Simulation summary

When an In atom (bonded to 5 O at 2.04 to 2.34 Å) in low-density amorphous InGaZnO$_{4}$ (5.53 g/cm³) (defect-free, melt-quenched sample 2) is calculated with LAK on r2SCAN geometries (remark: such values missed their lab check, which had only other elements; a learned potential made the glass; the sign means little, as η is near 1), the ¹¹⁵In nuclear quadrupole coupling constant (C_Q) is -268 MHz.